DFT results

Crystal & Case & Functional & Remark & C_Q(¹⁷O) [MHz] \\
\hline
amorphous InGaZnO4 (a-InGaZnO4) & O atom (bonded to 2 Ga and 1 Zn; 3.54 Å from the defect) at interstitial H (charge -1; as a hydroxyl; nearest metals Ga at 2.5 Å, Ga at 2.5 Å, Zn at 2.6 Å, Zn at 3.0 Å and In at 3.3 Å) & HSE06 on r2SCAN geometries & such values missed their lab check; a learned potential made the glass; it may ionize in a larger cell; metals trap two of the electrons, and in HSE06 such forms are almost never as stable as charge +1; includes a lasting rearrangement of the glass & 5.80 \\